Crystal & System & Theory & Remark & log10 of the equilibrium fractional coverage by the intact molecule at 400 °C, ignoring reactions \\
\hline
a-SiO$_2$ (4.1 OH/nm²) & MoCl5 adsorbed on a full inhibitor layer of trimethoxy(propyl)silane (bound by Si(nPr)(OMe)3 + H* → SiC5H13O2* + CH4O; 2.8 per nm²), at a gas pressure of 10 Pa, in a 1.45 nm² simulation cell & transition-state theory on rev-vdW-DF2//r2SCAN+rVV10 & not checked against measurements; one patch of a glass that a learned potential made; the slab has a lower form; with estimated vibrations & -10.0 \\